DFT results

Calculations on the initial uptake of tricarbonyl(trimethylenemethane)ruthenium after the inhibitor acetic acid (100 Pa; a layer with a one-molecule gap in each cell wherever it stays, which leaves SiOCH with none) on bare Ru(0001) versus methylated amorphous SiO2 (a model of SiOCH), with 2.8 Si-CH3 and 1.4 OH per nm² (precursor at 10 Pa) with transition-state theory on r2SCAN+rVV10 (no better than guessing on published processes) (remark: this method missed its lab check on sticking probabilities; first steps on ideal surfaces, not a film's selectivity; one patch of a glass that a learned potential made; the limits are for a further step that takes 1 s or no time; the slab may have a lower form; this approach missed its lab check on selectivity; uptake on Ru(0001) is rough; uptake on SiOCH may be too low) yield a lower limit of log10 of the uptake rate on Ru(0001) over that on SiOCH (250 °C) of -9.7, a lower limit of log10 of the uptake rate on Ru(0001) over that on SiOCH (350 °C) of -8.3, a upper limit of log10 of the uptake rate on Ru(0001) over that on SiOCH (250 °C) of -8.3 and a upper limit of log10 of the uptake rate on Ru(0001) over that on SiOCH (350 °C) of -5.0.